First-principles data

MACE-MPA-0 (machine-learned potential) gives yttrium scandate (#148) a cell volume per atom of 13.3 Å³ per atom.